DFT results

monoclinic ordered PbS0.5Te0.5 (space group No. 5)
functional: SevenNet-0 (machine-learned potential)
cell volume per atom: 31.4 Å3/atom

Si2GeN4 (space group P1)
functional: PET-OMat-S (machine-learned potential)
cell volume per atom: 11.3 Å3/atom

tetragonal LaNi2Si2 (space group No. 139)
functional: DFT (r2SCAN)
cell volume per atom: 16.3 Å3/atom

cubic perovskite RbMnF3
functional: DFT (r2SCAN)
cell volume per atom: 15.1 Å3/atom